Simulation summary

According to perturbation theory for the dielectric response (r2SCAN), cubic RuO₄ has an ε∞ (polaron model input) of 3.30.
At the perturbation theory for the dielectric response (r2SCAN) level, B6As (space group R-3m) shows an ε∞ (polaron model input) of 7.40.
At the perturbation theory for the dielectric response (r2SCAN) level, YInSe₃ (space group R3m, rhombohedral) shows an ε∞ (polaron model input) of 6.93.
According to r2SCAN, Sr₂ZnN₂ (space group I4/mmm, tetragonal) has an ε∞ (polaron model input) of 5.62, an ε_static (polaron model input) of 15.4 and a mode-averaged longitudinal polar-optical phonon energy of 46 meV.
At the perturbation theory for the dielectric response (r2SCAN) level, Sr3TeO6 (space group P21/c) shows an ε∞ (polaron model input) of 3.40.